Computed values

formula; case; method; remark; result
V_O with 2 added H near the a-HfO2/a-SiO2 interface; 5.5 Å into the a-HfO2 from interface 1; TASK; "one site in one model; the same calculation in HSE06 missed its lab check"; thermodynamic charge-state transition energy (+2/0) measured from the valence band top of amorphous HfO2 3.23 eV
O vacancy near the amorphous HfO2/amorphous Al2O3 interface; site with 1 Al and 2 Hf neighbors in amorphous Al2O3, 0.1 Å away from interface 1; r²SCAN; "one site in one model; a metastable level in HSE06; the glass itself may hold the carrier; the same calculation in HSE06 missed its lab check"; thermodynamic charge-state transition energy (0/-1) measured from the valence band top of amorphous HfO2 4.06 eV